DFT results

1. Sn4S3Se (Cmmm): DFT (LDA) average volume per atom 23.7 Å^3/atom
2. molybdenum diselenide, free-standing 2D crystal, under an in-plane biaxial strain of -0.5%: RPBE ionization potential (IP) 5.21 eV